Computed values

At the DFT-LDA level, tantalum disulfide (space group R-3m) (ε_[1-100] = -1.6%, uniaxial) shows a DOS within ~0.2 eV of EF of 0.461 states/eV per atom, an average Fermi velocity of 5.601 10⁵ m/s, a ΔE vs. the undeformed cell of 2.714 meV atom⁻¹ and a uniaxial stress (tension positive) of -2.868 GPa.
At the GGA-PBEsol level, La2SH4 (space group R-3m) (in the unit cell of Ac2SH4) shows a static dielectric constant κ of 17.7.
At the PET-OMat-S (machine-learned potential) level, GaZnPt (space group P-62m) shows an arithmetic mean of the Voigt and Reuss shear moduli of 30.62 GPa, a Hill-averaged Young's modulus of 84.59 GPa, a stiffness matrix element C11 of 175.9 GPa, a stiffness matrix element C12 of 124.6 GPa, a stiffness matrix element C13 of 103.6 GPa and a stiffness matrix element C33 of 114.3 GPa.
At the HSE06+D3(BJ) level, Pt2TaSSe5 (space group P3m1) shows a lowest ω_opt(Γ) (< 0 if imaginary) of 30.44 1/cm.
According to rVV10, Li2H6PtO6 (space group P-3) ((0001)-plane biaxial strain: -0.75%) has a lowest ω_opt(Γ) (< 0 if imaginary) of 166.6 1/cm.
According to HSE06 hybrid DFT, ordered Ba0.5Ca0.5As6 (space group Pm) has a calculated bandgap energy of 0.00 eV.
According to GGA-PBEsol, BaCo2Si2 (space group I4/mmm) (remark: without LO-TO splitting) has a top zone-centre optical mode of 407 1/cm.
At the rVV10 level, Hf2SnPtS8 (space group P3m1) shows an enthalpy of formation of -1.09 eV/atom.